HfZrO4 (space group Pc), Ta on Hf's site next to interstitial H, polar orthorhombic phase, Hf and Zr in alternate (001) planes, charge -1, C1 symmetry
functional: HSE06 at r²SCAN's lattice
H-Ta bond distance at the defect site: 1.818 Å